Computed values

Calculations on Zn on In's site in bixbyite In2O3 (Ia-3) (charge 0, spin 1/2, on the In site with 6 O at a mean 2.19 Å, about C2 symmetry, nucleus: In with 6 O at 2.17 to 2.22 Å, 2.22 Å from the atom with the most spin, mean of 2 alike) with HSE (remark: a lower, rearranged state exists; the isotropic part lacks core polarization) yield an isotropic ¹¹⁵In hyperfine coupling a of -68.3 MHz and an axial ¹¹⁵In hyperfine coupling b (A∥ = a + 2b) of -0.87 MHz. Calculations on V_Zn in Ga1 In1 O4 Zn1 (No. 10) (Ga and Zn ordered in rows, charge -1, spin 1/2, about Cs symmetry, nucleus: In with 6 O at 2.13 to 2.23 Å, 2.21 Å from the atom with the most spin, mean of 2 alike) with HSE (remark: this charge is never the stable one; the isotropic part lacks core polarization) yield an isotropic ¹¹⁵In hyperfine coupling a of -172 MHz and an axial ¹¹⁵In hyperfine coupling b (A∥ = a + 2b) of 1.31 MHz. With r2SCAN on HSE06 geometries, we obtain for In on Si's site next to a vacancy of Si in diamond cubic Si (Fd-3m) (charge -1, spin 1, about D3d symmetry, nucleus: In with 6 Si at 2.83 to 2.85 Å, part of the defect, 2.83 Å from the atom with the most spin) (remark: the isotropic part lacks core polarization; in a test radical the isotropic part was over 25% off the all-electron value) an isotropic ¹¹⁵In hyperfine coupling a of -302 MHz and an axial ¹¹⁵In hyperfine coupling b (A∥ = a + 2b) of 2.00 MHz. Calculations on V_P in ZB InP (charge 0, spin 1/2, about D2d symmetry, nucleus: In with 3 P at 2.57 to 2.65 Å, with the most spin, mean of 4 alike) with r2SCAN on HSE06 geometries (remark: this charge is never the stable one; a mean over unlike nuclei or directions; the isotropic part lacks core polarization; in a test radical the isotropic part was over 25% off the all-electron value) yield an isotropic ¹¹⁵In hyperfine coupling a of 944 MHz and an axial ¹¹⁵In hyperfine coupling b (A∥ = a + 2b) of 36.7 MHz.